Calculated properties

Ru(EtCp)2 adsorbed on bare monoclinic HfO2(001), undissociated, 0.95 molecules/nm²; r2SCAN+rVV10 (remark: partly dissociated, with a bond stretched by over 18%; the surface is metastable, as it has a lower form; a bond of the surface opens); shortest bond from adsorbate C to surface Hf: 2.47 Å; shortest bond from adsorbate Ru to surface O: 2.07 Å; largest change in Ru-C bond length on adsorption: 1.671 Å; largest change in C-C bond length on adsorption: -0.030 Å; largest change in C-H bond length on adsorption: 0.012 Å
Hf(CH3)(NH3)Cp2 adsorbed on Hf/N-terminated HfN(100); rev-vdW-DF2; shortest bond from adsorbate C to surface Hf: 2.38 Å; longest Hf-C bond length within the adsorbate: 2.53 Å; longest C-C bond length within the adsorbate: 1.54 Å; Hf-H bond length within the adsorbate: 2.16 Å; C-H bond length within the adsorbate: 1.17 Å; Hf-N bond length within the adsorbate: 2.37 Å